{"compound": "Ra3ScRhO6", "space_group": "C2/m", "method": "DFT-r2SCAN", "max. atomic moment [μB]": 0.98, "μ_0M [T]": 0.00, "energy by which FM order is favored over the best competing order [meV per magnetic atom]": -12.5}
{"compound": "FeOCl-type titanium nitride bromide", "method": "r2SCAN+rVV10", "ΔE_f [eV atom⁻¹]": -1.6}